a-SiO₂ surface with an areal OH density of 4.1 × 10¹⁴ cm⁻², reaction O-H* + O-B(OEt)2* → (O)2B(OEt)* + EtOH (later ligand exchange; following O-H* + B(OEt)3 → O-B(OEt)2* + EtOH; the grafted B is bonded to one O of the surface), 1.45 nm² supercell by r2SCAN+rVV10 (remark: one patch of a glass that a learned potential made) => H-O distance at the transition state (a bond that the reaction forms) 1.18 Å, B-O distance at the transition state (a bond that the reaction forms) 1.64 Å, O-H distance at the transition state (a bond that the reaction breaks) 1.23 Å, B-O distance at the transition state (a bond that the reaction breaks) 1.52 Å, lower bound on the transition state's imaginary frequency 918 cm-1